DFT results

formula; symmetry; method; result
Ba3SrI8; I4/mmm; r2SCAN+rVV10; "Sr-site Vzz 0.00 ×10²¹ V/m²; I-site Vzz 2.71 ×10²¹ V/m²; EFG asymmetry parameter η at the I site 0.12; magnitude of CQ(I) 45.1 MHz; highest ν_NQR(I) 13.5 MHz"
Be2Mn; P63/mmc; r2SCAN; "Mn-site Vzz -1.36 ×10²¹ V/m²; EFG asymmetry parameter η at the Mn site 0.27; magnitude of CQ(Mn) 10.9 MHz; highest ν_NQR(Mn) 3.21 MHz"
Al3CuY8; P63mc; r2SCAN; "Cu-site Vzz 2.61 ×10²¹ V/m²; EFG asymmetry parameter η at the Cu site 0.00; magnitude of CQ(Cu) 13.9 MHz; highest ν_NQR(Cu) 6.93 MHz; Al-site Vzz 0.90 ×10²¹ V/m²; EFG asymmetry parameter η at the Al site 0.76"
Ge3La2Ni4Pd; P-4m2; r2SCAN; "La-site Vzz -3.14 ×10²¹ V/m²; EFG asymmetry parameter η at the La site 0.61; magnitude of CQ(La) 15.6 MHz; highest ν_NQR(La) 3.22 MHz; Pd-site Vzz 5.00 ×10²¹ V/m²; EFG asymmetry parameter η at the Pd site 0.00"